Simulation summary

ZnV2O4 in R3m, FM state
functional: PBEsol
average DOS within approximately ±0.4 eV of the Fermi level: 0.529 states/eV per atom
spin polarisation in the vicinity of the Fermi level: 85.19 %
maximum spin magnetic moment on a single atom: 1.839 Bohr magnetons
expt.: ZnV2O4 (phase not stated): ordered moment 0.8 μB (for V, 4.2 K)

Ir2I5Br in Cm
functional: rev-vdW-DF2
enthalpy of formation: -0.42 eV per atom

MgHfTiO5 in Cmc21, +1.6% biaxial strain in the (001) plane
functional: r2SCAN
longest Hf–neighbour distance in the first coordination sphere: 2.213 angstrom
strain perpendicular to the (001) plane: -1.045 %

TlCdCrCl6 in P312
functional: SevenNet-0 (machine-learned potential)
single-crystal elastic constant C44: 6.38 GPa
ν (Hill average): 0.349
longitudinal acoustic velocity (polycrystalline average): 2.790 km s⁻¹
polycrystalline shear wave velocity: 1.345 km s⁻¹
ΘD (elastic): 145.7 K

CuAgGa4As2Te4 in C222, P = 2 GPa
functional: HSEsol
calculated band gap: 0.80 eV

MgPd3 in Pmmn, P = 12 GPa
functional: PET-OMat-S (machine-learned potential)
V/N: 14.5 Å3/atom

SeO2 in P212121, +3.6% shear strain between [100] and [001]
functional: rev-vdW-DF2
remark: doubtful
orientationally averaged effective hole mass (harmonic average): 3.484 m_0

MgLa3O in Pm-3m, P = 1 GPa
functional: vdW-DF2
average DOS within approximately ±0.2 eV of the Fermi level: 0.871 states/eV per atom

Mg2HfTiN4 in P1
functional: PET-OMAD-S (machine-learned potential)
enthalpy of formation: -1.54 eV per atom

Hf2Ni2Au in P4/mbm, -3% (100) biaxial strain
functional: PET-OMat-S (machine-learned potential)
strain energy per atom: 21.97 meV atom⁻¹
average in-plane stress (tensile positive): -7.449 GPa

Mg2LiCd3Cu2 in C222
functional: r2SCAN
average DOS within approximately ±0.2 eV of the Fermi level: 0.226 states/eV per atom

PoCl2 in P4/mmm, initialized in the P4/mmm phase
functional: HSE06
average DOS within approximately ±0.2 eV of the Fermi level: 0.433 states/eV per atom
avg. Fermi velocity vF: 8.588 10⁵ m/s

Y3GaO in Pm-3m
functional: MACE-MPA-0 (machine-learned potential)
V/N: 20.9 Å3/atom

In7P2As3Sb2 in R3m, under uniaxial strain of +1.5% in the [0001] direction
functional: PET-OMat-S (machine-learned potential)
strain energy per atom: 1.588 meV atom⁻¹
uniaxial normal stress (compression negative): 1.126 GPa

ZrVPd2Si4 in Pmmm
functional: WC
calculated band gap: 0.00 eV

InAl3SbAs3 in P3m1, +1% (0001) biaxial strain
functional: WC
calculated smallest direct gap: 0.359 eV

Ba3ZrTi2O9 in Cmmm, at 6 GPa
functional: LAK
electron effective mass: 0.73 m_0

SrPd2Pb2 in P4/nmm
functional: r2SCAN
average DOS within approximately ±0.2 eV of the Fermi level: 0.527 states/eV per atom

Sc4SeS4 in C2/m
functional: PBEsol
average DOS within approximately ±0.2 eV of the Fermi level: 0.420 states/eV per atom

BaHfN2O8 in P-3m1
functional: MACE-MPA-0+D3(BJ) (machine-learned potential)
V/N: 13.7 Å3/atom

K4Mg4As2BiSb in I4mm
functional: r2SCAN
V/N: 29.7 Å3/atom

Sr3Ga2As4 in C2/m, -0.5% uniaxial strain along [010]
functional: r2SCAN
longest As–neighbour distance in the first coordination sphere: 2.632 angstrom
mean ε_trans: -0.006 %

Hf4NiPd7Sn4 in P-43m
functional: MGGAC
average DOS within approximately ±0.4 eV of the Fermi level: 0.381 states/eV per atom

ZnTe in P-3m1
functional: HSE06+D3(BJ)
calculated smallest direct gap: 1.781 eV
expt.: ZnTe (zincblende, F-43m): band gap 2.28 eV (300 K)

HfZrTi2O8 in Cm, -1.6% (001) biaxial strain
functional: r2SCAN
calculated smallest direct gap: 3.423 eV

Sc3Ti5N8 in R-3m, +1% uniaxial strain along [1-100]
functional: MACE-MPA-0 (machine-learned potential)
V/N: 10.3 Å3/atom

C4H7BrINS2 in Cc, under uniaxial strain of -3% in the [100] direction
functional: r2SCAN+D3(BJ)
remark: doubtful
electron effective mass: 6.24 m_0

Fe8Rh3Pd2Ni3 in Amm2
functional: r2SCAN
remark: doubtful: it relaxed to a cell whose proportions differ from the given one's by over 8%
average DOS within approximately ±0.4 eV of the Fermi level: 0.677 states/eV per atom
spin polarisation in the vicinity of the Fermi level: -60.62 %
maximum spin magnetic moment on a single atom: 3.301 Bohr magnetons

RbPbBi in P6_3mc
functional: N12
B0: 16 GPa

LaAu4Ag in F-43m
functional: PET-OMat-S (machine-learned potential)
G_Hill: 19.32 GPa
Hill-averaged Young's modulus: 54.45 GPa
single-crystal elastic constant C11: 126.0 GPa
single-crystal elastic constant C12: 86.74 GPa
single-crystal elastic constant C44: 19.13 GPa
ν (Hill average): 0.409

CdTe in P4_2/mnm, shear strain of +1.12% between the [001] and [110] directions
functional: PBEsol
electron effective mass: 0.07 m_0
expt.: unstrained CdTe (zincblende, F-43m): electron mass 0.1 m_e (300 K)

Sn3S4Te2 in P3m1
functional: r2SCAN+D3(BJ)
V/N: 25.6 Å3/atom